DFT-r2SCAN run on NiPt4RuGe4 (Amm2, No. 38) finished: Θ_D (elastic) = 285.6 K
DFT-r2SCAN run on AgGdMg2 (I4/mmm, No. 139) finished: electronic density of states near the Fermi level (within about 0.4 eV) = 0.448 states/eV per atom, largest atomic spin magnetic moment = 7.467 μB
PET-OMat-S (machine-learned potential) run on Ni3CoRu4 (Imm2, No. 44) finished: lowest zone-center optical phonon frequency (negative if imaginary) = 110.3 cm⁻¹
vdW-DF2 run on Mo3Au (Pm-3n) finished: electronic density of states near the Fermi level (within about 0.2 eV) = 0.797 states/eV per atom